r2SCAN+rVV10 run on ZnMg2As2 [Ibca] finished: calculated electronic band gap = 1.41 eV